Computed values

Q: What does MN12-SX give for Ba3SrO4 in Cmmm, #65?
A: The calculated band gap is 3.14 eV.